SCAN+rVV10 gives tetragonal Fe₇PtNi₆ (P4/mmm, #123) a N(E) within ~0.4 eV of E_F of 0.622 states/eV per atom, a spin polarization ratio near the Fermi energy of -53.42 % and a highest spin magnetic moment among all atomic sites of 2.937 μB.
PBEsol predicts that a neutral V_K center in tetragonal KTiF₂Cl₂ (P4/mmm, #123) (supercell size: 24 atoms) has a N(E) within ~0.4 eV of E_F of 0.426 states/eV per atom, a spin polarization ratio near the Fermi energy of 88.96 %, a total magnetic moment per cell of 3 μB and a highest spin magnetic moment among all atomic sites of 0.570 μB.
LDA predicts that a neutral In vacancy in Nb5In (P4/mmm) (24-atom cell) has a N(E) within ~0.4 eV of E_F of 0.952 states/eV per atom.
r2SCAN+SOC gives orthorhombic TaNb₂Ru₅ (Pbam, #55) a N(E) within ~0.4 eV of E_F of 0.503 states/eV per atom.
OFR2 predicts that a Bi_Sn center (8-fold site) in hexagonal Hf₅Sn₄ (P6₃/mcm, #193) (1 out of 16) has a N(E) within ~0.4 eV of E_F of 0.499 states/eV per atom.
PBEsol gives a neutral Biᵢ center in trigonal Ir₂BiO₆ (P-31m, #162) (supercell size: 27 atoms) (remark: not the ground state) a N(E) within ~0.4 eV of E_F of 0.575 states/eV per atom, a spin polarization ratio near the Fermi energy of -7.45 %, a total magnetic moment per cell of 2.034 μB and a highest spin magnetic moment among all atomic sites of 0.272 μB.
HSE06 gives a neutral Ti_Pt center in cubic TiPtCuAl (F-43m, #216) (supercell size: 32 atoms) a N(E) within ~0.4 eV of E_F of 0.498 states/eV per atom.
LDA gives a Pt_Si center in AlB2-type YSi₂ (1 out of 16) a N(E) within ~0.4 eV of E_F of 0.431 states/eV per atom.
HSE06 gives a Cd_Mg center in tetragonal MgPt₂Ga (I4/mmm, #139) (1 out of 8) a N(E) within ~0.4 eV of E_F of 0.199 states/eV per atom.
LDA gives B1 HfC a N(E) within ~0.4 eV of E_F of 0.146 states/eV per atom.
PBEsol predicts that Zr8Ni3Au (C222) has a N(E) within ~0.4 eV of E_F of 1.154 states/eV per atom.
r2SCAN predicts that a Bi_Sb center in tetragonal HfTiSb (P4/nmm, #129) (1 out of 8) has a N(E) within ~0.4 eV of E_F of 0.591 states/eV per atom.
HSE06 predicts that a neutral Hᵢ center in tetragonal Ag₂CuSnTe₄ (I-42m, #121) (supercell size: 32 atoms) has a N(E) within ~0.4 eV of E_F of 0.324 states/eV per atom.
PBEsol gives Au2CuSn3 (C2/m) a N(E) within ~0.4 eV of E_F of 0.366 states/eV per atom, a G_VRH of 27.43 GPa, a polycrystalline Young's modulus (Hill) of 74.81 GPa, a Poisson's ratio (Hill) of 0.364, a speed of sound (longitudinal, polycrystalline) of 3.463 km/s and a speed of sound (shear waves, polycrystal) of 1.603 km/s.
HSE06 gives triclinic In₅GaP₂Sb₄ (P1, #1) a N(E) within ~0.4 eV of E_F of 0.037 states/eV per atom.
HSEsol predicts that tetragonal AuAg₃ (I4/mmm, #139) (remark: doubtful) has a N(E) within ~0.4 eV of E_F of 0.228 states/eV per atom.